1. Pd2GeSi (P21/m), +2.4% biaxial strain in the (001) plane: optB88-vdW electronic density of states near the Fermi level (within about 0.2 eV) 0.242 states/eV per atom